At the r2SCAN level, hexagonal Ti$_2$Si (space group P6$_3$/mmc) (remark: metallic, and in good metals electrons carry most of the heat) shows a B/G ratio of 1.57, a longitudinal sound velocity v$_L$ of 7.73 km s⁻¹, a transverse acoustic velocity of 4.54 km s⁻¹, an average sound velocity of 5.03 km s⁻¹, a T$_{Debye}$ of 608 K and a minimum phonon thermal conductivity of 1.5 W/(m·K).